DFT results

At the r2SCAN molecular dynamics level, the recoil ejection of IrO from the surface of Ir(111), with a quarter layer of O in fcc hollows (2×2) (whole IrO group kicked away from the surface along its normal, ligands shared with neighbours included, 9 Ir-Ir and 2 O-Ir surface bonds, Ir 1.22 Å below the topmost atom, 1.02 nm² slab cell at 0 K, single trajectory, 9.908 eV recoil) shows an atomic-sphere magnetic moment of the IrO group at t = 202.57 fs of 2.49 μ_B and an atomic-sphere magnetic moment of the IrO group at t = 258.25 fs of 2.60 μ_B.